crystal; space group; functional; reflectance at 450 nm [%]; reflectance at 550 nm [%]; reflectance at 633 nm [%]; reflectance at 650 nm [%]
tetragonal Mg3CuAu4; P4/mmm; DFT-r2SCAN; 79; 84; 85; 85
tetragonal Sr2Pt4CuAl3; P-4m2; DFT-r2SCAN; 52; 58; 61; 61